Simulation summary

revPBE gives the (110) surface of Sc4InN5 (I4/mmm) (9.1 Å film) a theoretical energy gap of 0.91 eV.
PW91 predicts that the M'-type YTaO4(010) surface (5.4 Å thick) has an E_vac − E_VBM of 7.47 eV.
PBE+D3(BJ) gives a two-dimensional (2D) nanosheet of rhombohedral BiSbI6 (R3) (1 layer thick) a theoretical direct gap Eg,dir of 2.467 eV.
PBEsol predicts that the tetragonal TiPdZn2(110) surface (P4/mmm) (8.5 Å thick) has an electron work function of 4.39 eV.
r²SCAN0 gives Tl3VSeS3 (R3m) (remark: doubtful: it includes the strain energy of another functional's geometry) an energy of mixing ΔE_mix (reference states: Tl3VSe4 and Tl3VS4, both in space group I-43m) of -1.613 meV atom⁻¹.
PBE predicts that monoclinic Al4GaP4Sb (Cm) has a mean atomic volume of 22.5 A^3/atom.
r2SCAN gives CsTl3Pb4Br12 (Pm) a theoretical energy gap of 3.10 eV.
PBEsol gives the neutral B interstitial (B_i) in dhcp Cu (36-atom simulation cell, with respect to the elemental phases) (remark: doubtful) a defect formation energy of 1.78 eV.
LDA predicts that triclinic HfSnGeSiO8 (P-1) has a mass per unit volume of 7.127 g/cm3, a ⟨dNN⟩ of 1.855 Å, a cell length a of 4.546 Å, a cell length b of 5.416 Å, a c lattice constant of 5.422 Å and an average bond length from Sn to its 6 closest atoms of 2.032 Å.
LAK predicts that a neutral W vacancy in TaWO4 (Cmmm) (24-atom cell) has a density of states within about 0.4 eV of the Fermi energy of 0.257 states/eV per atom.
PBE gives cubic RbSn4P3O12 (F-43c) (remark: doubtful) an average electron effective mass of 1.34 m_e.
PBE predicts that In2Al3P2As3 (Cm) has a mean atomic volume of 24.6 A^3/atom.
PBE predicts that tetragonal Mg2CdPI2Cl (P4/mmm) has a cell length a of 5.685 Å, a c lattice constant of 5.847 Å, a mass per unit volume of 4.228 g/cm3, a ⟨dNN⟩ of 2.843 Å, an average bond length from Cl to its 4 closest atoms of 2.843 Å and an average bond length from I to its 4 closest atoms of 2.883 Å.
PBEsol gives the rhombohedral GeSnPCl(11-20) surface (R3m) (7.8 Å thick) an EA of 4.24 eV.
PBEsol gives the (100) surface of BaSeS3 (P21/m) (5.4 Å film) a ⟨dNN⟩ of 2.391 Å, a height difference between the highest and lowest nuclei in the film of 3.012 Å and a minimum distance between any two atoms of 2.199 Å.
LDA gives orthorhombic Ga4PAs2Sb (Pmm2) (remark: doubtful: the gap is so narrow that the bands may be inverted) a directional harmonic mean hole mass ⟨1/mh*⟩⁻¹ of 0.067 m_e.